monoclinic VF5 (vanadium pentafluoride) [Cc, #9] by r2SCAN+D3(BJ) => b lattice parameter 6.027 Å, ρ 2.913 g/cm3, nearest-neighbor distance averaged over all atoms 1.720 Å, conventional unit-cell parameter β 106.2 °, longest F–neighbour distance in the first coordination sphere 1.735 Å